First-principles data

Compound & Symmetry & Functional & Calculated electronic band gap [eV] \\
\hline
Sn8Se5STe2 & F222 & r2SCAN & 0.00 \\